First-principles data

* MoCu4Al3 (P4/mmm): HSE06 lowest optical phonon frequency at Γ (imaginary shown as negative) 118.9 cm⁻¹
* 211 MAX phase Ta2AlC: HSE06 lowest optical phonon frequency at Γ (imaginary shown as negative) 65.89 cm⁻¹
* MgIrGa (I4mm), +2% biaxial strain in the (001) plane, other dimensions held: HSE06 lowest optical phonon frequency at Γ (imaginary shown as negative) 157.0 cm⁻¹
* half-Heusler HfPtGe, uniaxially strained by +1.2% along [001]: LDA lowest optical phonon frequency at Γ (imaginary shown as negative) 172.0 cm⁻¹
* Na2InGaSe4 (I-4), at 0.5 GPa: HSE06 lowest optical phonon frequency at Γ (imaginary shown as negative) 53.87 cm⁻¹
* Cu3Au-type PtCu3, -1.2% equibiaxial strain in (001): MEAM (force field) lowest optical phonon frequency at Γ (imaginary shown as negative) 104.4 cm⁻¹
* ZrNbMo (I4mm): PBEsol lowest optical phonon frequency at Γ (imaginary shown as negative) 136.4 cm⁻¹
* Ca4PbTe5 (I4/mmm), +1.8% [100]/[001] shear strain: PBEsol lowest optical phonon frequency at Γ (imaginary shown as negative) 26.92 cm⁻¹
* inverse Heusler Mn2RuSn (F-43m): optPBE-vdW lowest optical phonon frequency at Γ (imaginary shown as negative) 137.6 cm⁻¹
* WMo2Cr (F-43m), -2.25% equibiaxial strain in (001): PBEsol lowest optical phonon frequency at Γ (imaginary shown as negative) 180.2 cm⁻¹
* Zn2PBr (I-42d), uniaxial ε_[001] = -1.5%, ε_⊥ = 0: PBEsol lowest optical phonon frequency at Γ (imaginary shown as negative) 47.27 cm⁻¹, mean high-frequency relative permittivity 6.748, static refractive index n(0) averaged over directions 2.598, Δn (n_e − n_o) 0.030
* IrNi4 (I4/m): r2SCAN lowest optical phonon frequency at Γ (imaginary shown as negative) 156.9 cm⁻¹
* CdI2-type nickel dioxide, +4.5% [11-20]/[0001] shear strain: LDA (remark: doubtful: it relaxed to a cell whose proportions differ from the given one's by over 8%) lowest optical phonon frequency at Γ (imaginary shown as negative) 518.0 cm⁻¹
* KNa2CuO2 (I4/mmm): r2SCAN lowest optical phonon frequency at Γ (imaginary shown as negative) 89.42 cm⁻¹, mean high-frequency relative permittivity 3.258, static refractive index n(0) averaged over directions 1.805, Δn (n_e − n_o) 0.055
* InGa4As2Sb3 (Imm2), +1% biaxial strain in the (001) plane: r2SCAN lowest optical phonon frequency at Γ (imaginary shown as negative) 44.75 cm⁻¹
* wolframite-type nickel molybdate, -2% equibiaxial strain in (001): PBEsol (remark: not the ground state) lowest optical phonon frequency at Γ (imaginary shown as negative) 112.5 cm⁻¹